Calculated properties

Crystal	Symmetry	System	Theory	Remark	Result
Ni3Si (trinickel silicide)	Pm-3m, cubic	interstitial Mg (Mg_i) diffusion	optB86b-vdW on r2SCAN geometries	not checked against measurements	migration barrier (in all three dimensions) 1.65 eV; solution energy at the highest saddle (against bulk Mg) 5.30 eV
diffusion of the pair of substitutional La and a vacancy on Hf sites along the (100) twin boundary in monoclinic HfO2	-	charge -5	DD-PBE0	the same calculation in r2SCAN missed its lab check; no finite-size charge correction	migration barrier (along [010]) 3.57 eV; migration barrier (along [001]) 3.47 eV; migration barrier in the easiest direction minus the bulk's -0.06 eV
ZrC (zirconium monocarbide)	Fm-3m, cubic	Ti diffusion via vacancies, substitutional on the Zr site, paired with V_Zr	optB86b-vdW on r2SCAN geometries	not checked against measurements; a lower path may be missing; activation energies built on it missed their lab check	migration barrier (in all three dimensions) 5.15 eV; top of the highest hop in which the guest moves (above the lowest guest-vacancy pair) 4.78 eV
diffusion of the substitutional Co–V_Al complex along the [1-10]-axis Σ3 (111) symmetric tilt grain boundary of IrAl (CsCl type)	-	-	DFT-r2SCAN	not checked against measurements; the defect probably lies lower away from the boundary	migration barrier (along [1-10]) 1.09 eV; migration barrier (along [11-2]) 1.09 eV
Ti3SiC2 (titanium silicocarbide)	P63/mmc, hexagonal	interstitial vanadium diffusion	optB86b-vdW on r2SCAN geometries	not checked against measurements	migration barrier (within the (001) plane) 0.87 eV; solution energy at the highest saddle (against bulk V) 2.99 eV
Ti2AlC	P63/mmc, hexagonal	Zn diffusion via vacancies, substitutional on the Al site, paired with V_Al	optB86b-vdW on r2SCAN geometries	not checked against measurements; activation energies built on it missed their lab check	migration barrier (within the (001) plane) 0.82 eV; top of the highest hop in which the guest moves (above the lowest guest-vacancy pair) 0.55 eV
Pd2Si (palladium silicide)	P-62m, hexagonal	In diffusion via vacancies, substitutional on the Pd site, paired with V_Pd	optB86b-vdW on r2SCAN geometries	not checked against measurements; activation energies built on it missed their lab check	migration barrier (within the (001) plane) 1.29 eV; upper bound on the migration barrier (in all three dimensions) 1.68 eV; top of the highest hop in which the guest moves (above the lowest guest-vacancy pair) 1.29 eV
HfC (hafnium monocarbide)	Fm-3m, cubic	Ag diffusion via vacancies, substitutional on the C site, paired with V_C	RPBE on r2SCAN geometries	not checked against measurements; activation energies built on it missed their lab check	migration barrier (in all three dimensions) 3.57 eV; top of the highest hop in which the guest moves (above the lowest guest-vacancy pair) 2.13 eV
diffusion of the pair of substitutional Cl and a vacancy on Al sites along the (211) twin boundary in θ-CuAl2	-	-	RPBE	not checked against measurements; a lower path may exist	migration barrier (along [01-1]) 1.03 eV; migration barrier (in the plane, perpendicular to [01-1]) 1.03 eV; migration barrier in the easiest direction minus the bulk's -0.07 eV; migration barrier in the easiest direction minus the bulk's, plus the segregation energy -0.58 eV
TiSi (titanium monosilicide)	Pnma, orthorhombic	Os diffusion via vacancies, replacing titanium, paired with a titanium vacancy, with b < c < a	PBEsol on r2SCAN geometries	not checked against measurements; activation energies built on it missed their lab check	migration barrier (along [010]) 3.31 eV; upper bound on the migration barrier (in all three dimensions) 3.80 eV; top of the highest hop in which the guest moves (above the lowest guest-vacancy pair) 2.93 eV
Ru2Al3	I4/mmm, tetragonal	Ge diffusion via vacancies, substitutional on the Al site, paired with V_Al	PBEsol on r2SCAN geometries	not checked against measurements; an upper bound; activation energies built on it missed their lab check	migration barrier (within the (001) plane) 0.92 eV; upper bound on the migration barrier (in all three dimensions) 3.42 eV; top of the highest hop in which the guest moves (above the lowest guest-vacancy pair) 0.92 eV
Nb2N (diniobium nitride)	P-31m, trigonal	Ge diffusion via vacancies, substitutional on the Nb site, paired with V_Nb	optB86b-vdW on r2SCAN geometries	not checked against measurements; activation energies built on it missed their lab check	migration barrier (within the (001) plane) 3.22 eV; upper bound on the migration barrier (in all three dimensions) 3.22 eV; top of the highest hop in which the guest moves (above the lowest guest-vacancy pair) 0.76 eV